## KTaS<sub>3</sub> (P6<sub>3</sub>mc)
r2SCAN meta-GGA results
net moment: 0.00 μB per atom

## PI5 (P63/mmc)
HSE06+D3 results
density: 5.06 g/cm³
energy above competing phases: 202 meV/atom

## Li3Ga4 (P-4m2)
r2SCAN meta-GGA results
net moment: 0.00 μB per atom

## Hg4O2BrF (Cc)
HSE06 hybrid DFT results
calculated least direct gap: 2.83 eV

## MgMnCrSe<sub>3</sub> (Cm)
r2SCAN+rVV10 results
net moment: 0.00 μB per atom

## double perovskite Cs<sub>2</sub>CuInBr<sub>6</sub>
r2SCAN+rVV10 results
energy of formation: -1.33 eV per atom

## AgCoS2 (P63/mmc)
HSE06 hybrid DFT results
calculated band gap: 1.23 eV

## CsFeTaTe<sub>4</sub> (I-4)
r2SCAN meta-GGA results
density: 5.41 g/cm³
energy above competing phases: 43 meV/atom
cohesive energy: 3.75 eV/atom